Simulation summary

Calculations on CaMgAgLa in Imm2 with HISS yield a calculated energy band gap of 0.00 eV.
With HSE06, we obtain for orthorhombic Nb5Ta in Cmmm, #65 (at the lattice parameters of TaMo5) a calculated energy band gap of 0.00 eV.
With HSE12, we obtain for cubic Ga7Au in Fm-3m, #225 a calculated energy band gap of 0.00 eV.
With HSE06, we obtain for cubic Ni3ZrB in Pm-3m, #221 a calculated energy band gap of 0.00 eV.
With DD-PBE0, we obtain for Na3LiH4S4 in P1 a calculated energy band gap of 6.07 eV.
With mBEEF, we obtain for trigonal Al2NP in P3m1, #156 (P = 1.5 GPa) (remark: doubtful: so small a gap may close between the k-points) a calculated energy band gap of 0.09 eV.
Calculations on orthorhombic SnCdCu2S2Se2 in Fmm2, #42 with SCAN yield a calculated energy band gap of 0.16 eV.
With HSE06, we obtain for tetragonal AlZn3Ni4 in I4/mmm, #139 (P = 7.5 GPa) a calculated energy band gap of 0.00 eV.
Calculations on rhombohedral SnGeSb2S5 in R3m, #160 with HSE06 yield a calculated energy band gap of 0.16 eV.
Calculations on cubic AgPdRb2F6 in Fm-3m, #225 with BLYP yield a calculated energy band gap of 0.00 eV.
Calculations on trigonal Rb2CsI3 in P-3m1, #164 with TPSS yield a calculated energy band gap of 4.29 eV.
With HSE06, we obtain for orthorhombic titanium(IV) oxide in Ibam, #72 a calculated energy band gap of 5.12 eV. Experiment gives TiO2 (phase not stated) a band gap of 3.2 eV (bulk).